Calculated properties

rMS-RPBEl predicts that CaYB2O6 [R-3] has a V/N of 13 A^3/atom.
OFR2 gives SrCuGe₃ [I4mm] a V/N of 20 A^3/atom.
PET-OMAD-S (machine-learned potential) predicts that ordered In₀.₂Ga₀.₈Sb [R3m] has a V/N of 30 A^3/atom.
DFT-HSE06 predicts that TlLiCd3O4 [Cm] has a V/N of 15 A^3/atom.
HISS gives BaIrAsO₆ [P312] a V/N of 14 A^3/atom.
rVV10 predicts that GaCl₂Br [C2/m] (under 3 GPa pressure) has a V/N of 26 A^3/atom.
DFT-r2SCAN gives AlB₃P₂As₂ [P3m1] (+2% equibiaxial strain in (0001)) a V/N of 15 A^3/atom.
r2SCAN+D3(BJ) predicts that Si2MoWO10 [P-1] has a V/N of 12 A^3/atom.
DFT-r2SCAN gives TiTaNi2Al4 [Pmm2] (-3% uniaxial strain along [001]) a V/N of 14 A^3/atom.
DFT-r2SCAN gives VCr2 [Fd-3m] a V/N of 12 A^3/atom.
DFT-HSE06 predicts that HgMg2S2Se [R3m] has a V/N of 25 A^3/atom.
DFT-PBEsol predicts that YZrCd₂ [P4/mmm] has a V/N of 23 A^3/atom.